Mg3Sb2 (space group P-3m1), -1% biaxial strain in the (11-20) plane; PET-OMat-S (machine-learned potential); energy relative to the unstrained cell: 1.131 meV/atom; mean in-plane stress, positive in tension: -0.664 GPa
BiSb5Te6 (space group P3m1), +1% [11-20] uniaxial strain, lateral dimensions fixed; PET-OMAD-S+D3(BJ) (machine-learned potential); energy relative to the unstrained cell: 0.680 meV/atom; uniaxial stress, positive in tension: 0.719 GPa
SiGe (space group Cm), +1% biaxial strain in the (001) plane; Tersoff (force field); energy relative to the unstrained cell: 2.499 meV/atom; mean in-plane stress, positive in tension: 1.849 GPa
TiMoSe4 (space group P-6m2), +2.25% shear strain between [0001] and [11-20]; PBE+D3(BJ); energy relative to the unstrained cell: 0.419 meV/atom; shear stress: 0.291 GPa
ordered Sn0.2Si0.8C (space group R3m), +2.4% biaxial strain parallel to (10-10); DFT-LDA (remark: doubtful); energy relative to the unstrained cell: 19.13 meV/atom
GaAlBi2 (space group P-4m2), +1% uniaxial strain along [001]; DFT (PBE); energy relative to the unstrained cell: 0.409 meV/atom; uniaxial stress, positive in tension: 0.358 GPa
V3Al2N (space group P4132), +2% biaxial strain parallel to (001); MACE-MPA-0 (machine-learned potential); energy relative to the unstrained cell: 11.47 meV/atom; mean in-plane stress, positive in tension: 7.320 GPa
Y2Sc3N5 (space group C2/m), -3% uniaxial strain along [100]; DFT (PBEsol); energy relative to the unstrained cell: 12.21 meV/atom; uniaxial stress, positive in tension: -10.13 GPa
2H-AuAlO2 (space group P63/mmc), -1% biaxial strain in the (0001) plane; SevenNet-0 (machine-learned potential); energy relative to the unstrained cell: 2.051 meV/atom; mean in-plane stress, positive in tension: -2.887 GPa
ordered Hf0.5Ti0.5S2 (space group P-3m1), -1% biaxial strain parallel to (0001); DFT-LDA; energy relative to the unstrained cell: 2.575 meV/atom; mean in-plane stress, positive in tension: -1.768 GPa
CuPt (space group P4/mmm), sheared by +0.75% between the [100] and [001] axes; EAM (force field); energy relative to the unstrained cell: 0.200 meV/atom; shear stress: 0.642 GPa
InGaAlSb3 (space group Imm2), +4.5% shear strain between [010] and [100]; DFT (PBE); energy relative to the unstrained cell: 3.548 meV/atom; shear stress: 0.796 GPa